Calculations on W on the Na site in NaSn₅ (P-42₁m, tetragonal) (1-in-4 replacement) with PBEsol yield a density of states within about 0.4 eV of the Fermi level of 0.409 states/eV per atom.
Calculations on GeNi₂Si (P2₁/m, monoclinic) with PBE yield a density of states within about 0.4 eV of the Fermi level of 0.300 states/eV per atom.
Calculations on N₂NbTa (P-6m2, hexagonal) with PBE yield a density of states within about 0.4 eV of the Fermi level of 0.087 states/eV per atom.
With PBE, we obtain for neutral Si on the Hf site in HfSi₄Ti (Amm2, orthorhombic) (30-atom simulation cell) a density of states within about 0.4 eV of the Fermi level of 0.290 states/eV per atom.
With LDA, we obtain for A15 GaNb₃ a density of states within about 0.4 eV of the Fermi level of 1.247 states/eV per atom.
Calculations on NbRu₂Ti (P4/mmm, tetragonal) (+1% biaxial strain in the (001) plane) with PBE (remark: doubtful) yield a density of states within about 0.4 eV of the Fermi level of 0.835 states/eV per atom.
With PBEsol, we obtain for Al₂CuPt (P4mm, tetragonal) a density of states within about 0.4 eV of the Fermi level of 0.322 states/eV per atom.
With PBE, we obtain for Ge₂PbSi (R3m, rhombohedral) a density of states within about 0.4 eV of the Fermi level of 0.171 states/eV per atom.
With PBEsol, we obtain for CaNb₂O₆Sr (P4mm, tetragonal) a density of states within about 0.4 eV of the Fermi level of 0.239 states/eV per atom.
Calculations on a neutral interstitial H atom in MoN₂Zr (P-6m2, hexagonal) (32-atom simulation cell) with PBEsol yield a density of states within about 0.4 eV of the Fermi level of 0.414 states/eV per atom.
With PBE, we obtain for Pt₄S₃Se₃Te₂ (Pm, monoclinic) a density of states within about 0.4 eV of the Fermi level of 0.210 states/eV per atom.
Calculations on a neutral native S interstitial in NbS₂ (P6₃/mmc, hexagonal) (24-atom simulation cell) with LDA (remark: doubtful) yield a density of states within about 0.4 eV of the Fermi level of 0.437 states/eV per atom.
With r2SCAN+D3(BJ)-ATM, we obtain for a sheet of S₂SeSnTeTi a density of states within about 0.4 eV of the Fermi level of 0.291 states/eV per atom and an energy of mixing from TiSnS2Se2 and TiSnS2Te2 as such sheets of 0.789 meV/atom.
With LDA, we obtain for Ni substituting for Cu in Li2CuSn (F-43m) (12.5% Ni) a density of states within about 0.4 eV of the Fermi level of 0.272 states/eV per atom.
Calculations on neutral Co on the Fe site in BCoFe (Fmmm, orthorhombic) (36-atom simulation cell) with PBEsol yield a density of states within about 0.4 eV of the Fermi level of 0.892 states/eV per atom, a spin polarisation near the Fermi level of -28.72 %, a net spin moment of the cell of 32.41 μB and a largest spin moment on one atom of 1.852 μB.
Calculations on Cl on the S site in orthorhombic PdS₂ (1-in-16 replacement) with LDA yield a density of states within about 0.4 eV of the Fermi level of 0.290 states/eV per atom.
With r2SCAN, we obtain for Ce₂Ir₉La (R3m, rhombohedral) (remark: doubtful: the average over energy may be far from the value at the Fermi level itself, and can even change the other way) a density of states within about 0.4 eV of the Fermi level of 1.177 states/eV per atom.
With r2SCAN, we obtain for a neutral missing W atom in β-BW (Cmcm, orthorhombic) (28-atom simulation cell) a density of states within about 0.4 eV of the Fermi level of 0.339 states/eV per atom.
With PBEsol, we obtain for Ni at a substitutional site in beta-Co (12.5% Ni substitution) a density of states within about 0.4 eV of the Fermi level of 1.128 states/eV per atom, a spin polarisation near the Fermi level of -62.55 %, a net spin moment of the cell of 11.96 μB and a largest spin moment on one atom of 1.631 μB.
With PBEsol, we obtain for B₄Ge (Cm, monoclinic) a density of states within about 0.4 eV of the Fermi level of 0.100 states/eV per atom.
Calculations on C₃TaV₂ (Immm, orthorhombic) with rSCAN yield a density of states within about 0.4 eV of the Fermi level of 0.526 states/eV per atom.
With PBE+D3(BJ)+SOC, we obtain for AlAg (P4/mmm) a density of states within about 0.4 eV of the Fermi level of 0.362 states/eV per atom.
With PW91, we obtain for Mo at a substitutional site in bcc Ta (6.25% Mo substitution) a density of states within about 0.4 eV of the Fermi level of 1.259 states/eV per atom.
With PBEsol, we obtain for a neutral missing N atom in CHfNTi (R3m, rhombohedral) (28-atom simulation cell) a density of states within about 0.4 eV of the Fermi level of 0.276 states/eV per atom.
Calculations on a neutral native P interstitial in AlGaP₂ (P4/mmm, tetragonal) (32-atom simulation cell) with PBEsol yield a density of states within about 0.4 eV of the Fermi level of 0.300 states/eV per atom.
With RPBE, we obtain for O₄PtRh (Cmmm, orthorhombic) a density of states within about 0.4 eV of the Fermi level of 0.540 states/eV per atom.
With r2SCAN, we obtain for BeCd₂ (C2/c, monoclinic) a density of states within about 0.4 eV of the Fermi level of 0.242 states/eV per atom.
Calculations on Cr substituting for W in WSiC2 (P63mc) (1 in 8) with r2SCAN yield a density of states within about 0.4 eV of the Fermi level of 0.350 states/eV per atom, a spin polarisation near the Fermi level of -0.23 %, a net spin moment of the cell of 3.179 μB and a largest spin moment on one atom of 2.250 μB.
With WC, we obtain for Co on the Si site (next to 2 C) in CSi₃ (P-4m2, tetragonal) (1-in-24 replacement) a density of states within about 0.4 eV of the Fermi level of 0.248 states/eV per atom, a spin polarisation near the Fermi level of -13.40 %, a net spin moment of the cell of 0.986 μB and a largest spin moment on one atom of 0.597 μB.
Calculations on a neutral native Te interstitial in Ge₂ScTaTe₂ (P4mm, tetragonal) (24-atom simulation cell) with PBEsol yield a density of states within about 0.4 eV of the Fermi level of 0.399 states/eV per atom.
With PBE, we obtain for a neutral Co-on-Be antisite in BeCo2Si (Fm-3m) (32-atom cell) a density of states within about 0.4 eV of the Fermi level of 0.585 states/eV per atom, a spin polarisation near the Fermi level of -11.41 %, a net spin moment of the cell of 2.024 μB and a largest spin moment on one atom of 0.997 μB.
Calculations on Cd₄SSe₃ (Pm-3m, cubic) with PBE yield a density of states within about 0.4 eV of the Fermi level of 0.142 states/eV per atom.